Calculated properties

At the r2SCAN+rVV10 level, BaPtAs (P63/mmc) shows a signed distance to the hull of all other phases (positive above) of 28 meV/atom and a DOS at the Fermi level of 0.78 per eV per atom.

At the DFT-HSE06 level, Ba2BiNbO6 (R-3) shows an enthalpy of formation of -2.50 eV atom⁻¹.

According to DFT-r2SCAN, K2Bi2Ta2WO12 (Ama2) has a net spin moment of 0.00 μB/atom.

According to r2SCAN+rVV10, BiSeCl (Pnma) has a density of 5.83 g cm⁻³ and an energy of cohesion of 2.98 eV atom⁻¹.

According to r2SCAN+rVV10, K4PtTe2 (R-3m) has an atomic volume of 38.2 Å3/atom.

At the r2SCAN+rVV10 level, CsHgCl3 (I4/mcm) shows an enthalpy of formation of -1.50 eV atom⁻¹.

At the DFT-PBEsol level, CdTaS2 (P63/mmc) (wavelength: 633, thickness: 200) shows a polarization contrast in reflectance at 633 nm of 9 points.

At the r2SCAN+rVV10 level, YHI (R-3m) shows an enthalpy of formation of -1.20 eV atom⁻¹.